First-principles data

HSE gives Ca5Mg4Y (101) (P4/mmm) (thickness t = 7.6 Å) (remark: doubtful: the cells may differ in a second way, such as a distortion that only some of them made, so their differences needn't come from the stated change) a work function of 2.87 eV. GGA-PBEsol gives C4V3Zr (11-20) (R-3m) (thickness t = 4.5 Å) a density of states within about 0.2 eV of the Fermi level of 0.567 states/eV per atom. mBEEF predicts that AgCu3 (R-3m) has a density of states within about 0.4 eV of the Fermi level of 0.280 states/eV per atom. HISS predicts that AuInSn (Cm) has a density of states within about 0.4 eV of the Fermi level of 0.298 states/eV per atom. r²SCAN+rVV10 predicts that Cu4Se5Te (Pmmn) has a density of states within about 0.4 eV of the Fermi level of 0.575 states/eV per atom. SevenNet-0 (machine-learned potential) gives FeGe2MnY (F222) a volume of 16.7 Å³ per atom. r²SCAN predicts that the Hf_V^{0} defect (4-fold site) in HfP4V6 (P-6m2) (calculated in a cell of 33 atoms) has a density of states within about 0.4 eV of the Fermi level of 0.767 states/eV per atom. GGA-PBEsol predicts that Nb2CoAl3 (P63/mmc) has a formation energy of -0.46 eV per atom. OFR2 gives N2O3Sc6 (C2/m) a density of states within about 0.4 eV of the Fermi level of 0.364 states/eV per atom and an energy of mixing from Sc6N5 and Sc6O5 in the C2/m structure of -63.39 meV/atom. r²SCAN predicts that AuSbSrTe3 (P21/m) (remark: doubtful) has a hole mass (harmonic mean over directions) of 0.435 m_e. HSE gives the V_Al^{0} defect (5-fold site) in AgAl6Sr (P4/mmm) (32-atom supercell, referenced to the pure elements) (remark: doubtful: it includes the strain energy of another functional's geometry) a formation energy of 1.22 eV. r²SCAN predicts that CSn (R-3m) has a lattice constant a of 3.555 Å, a lattice constant c of 18.28 Å, a density of 6.507 g/cm³, a mean distance to the nearest neighbour of 1.888 Å and a shortest distance between two atoms of 1.558 Å. GGA-PBEsol predicts that the (11-20) surface of Co4PdNi (P-6m2) (5.1 Å film) has a surface energy of 2.54 J/m². MS0 predicts that the (11-20) surface of PbSnPo2 (R-3m) (9.2 Å film) (remark: doubtful: it includes the strain energy of another functional's geometry) has a surface energy of 0.28 J/m². r²SCAN predicts that the (101) surface of Zr4CoPd (P4/mcc) (4.1 Å film) has a density of states within about 0.2 eV of the Fermi level of 1.122 states/eV per atom. GGA-PBEsol gives the (001) surface of BaH4O2Br2 (C2/c) (11.4 Å film) an electron affinity of 2.08 eV. HSE predicts that the (010) surface of Sr2Ga2Ge (C2/m) (6.3 Å film) has a density of states within about 0.2 eV of the Fermi level of 0.384 states/eV per atom. r²SCAN+D4 gives the V_Au^{0} defect (12-fold site) in Au10CaCu2 (P-1) (26-atom supercell, referenced to the pure elements) a formation energy of 0.93 eV. GGA-PBEsol predicts that Ga4NP2Sb (11-20) (P3m1) (thickness t = 9.5 Å) has an electron affinity of 4.01 eV. MACE-MPA-0 (machine-learned potential) gives Ca2OS3Sn (Pmc21) a formation energy of -1.52 eV per atom. AM05 gives Al2O6SrTi (010) (C2/c) (thickness t = 11.0 Å) an electron affinity of 3.70 eV. HSEsol predicts that a thin film exposing the (001) face of AuCu2Pd2 (thickness ≈ 9 Å, indexed as {110} in the underlying tetragonal cell, Pt substituted for the outermost Pd) has a work function of 5.30 eV. r²SCAN+D3(BJ)-ATM predicts that AsScSr (P4/nmm) has a density of states within about 0.2 eV of the Fermi level of 0.655 states/eV per atom. HSE predicts that the Se_S^{0} defect (site 2 of 3) in Pb7S3Se4 (Cm) (calculated in a cell of 42 atoms) has a calculated widest gap near the Fermi level of 0.780 eV and a calculated gap between filled and empty levels of 0.780 eV. GGA-PBEsol predicts that the (010) surface of MgLa2IrO6 (P21/c) (11.2 Å film) has a calculated band gap of 0.00 eV. HSE gives the V_C^{0} defect in Ag3C6CdKN6 (P312) (calculated in a cell of 34 atoms) a calculated widest gap near the Fermi level of 3.120 eV, a calculated gap between filled and empty levels of 3.120 eV, a net spin moment of the cell of 2 μB and a largest spin moment on one atom of 1.532 μB. r²SCANh predicts that LiPbRhZr (F-43m) has a calculated widest gap near the Fermi level of 1.789 eV and a calculated gap between filled and empty levels of 1.789 eV. HSE predicts that Ag3Y4Zn (110) (P4/mmm) (thickness t = 7.5 Å) has a work function of 3.31 eV. EAM (force field) gives TaTiPtAl3 (P63mc) (remark: doubtful: it relaxed to a cell whose proportions differ from the given one's by over 8%) a volume of 16.7 Å³ per atom. r²SCAN-L predicts that Ba2CrNbO6 (Fm-3m) (remark: not the ground state) has a magnetic moment of 0.30 μB per atom. DD-r²SCANH gives the V_Sb^{0} defect in Al5P4Sb (I-4) (calculated in a cell of 40 atoms) (remark: doubtful) a calculated widest gap near the Fermi level of 1.154 eV. r²SCAN+D3(BJ) predicts that the Po_Te defect (next to 4 Ag and 2 Sb) in Ag3SbTe4 (C2/m) (site fraction 1/12) has a substitution energy of 0.21 eV.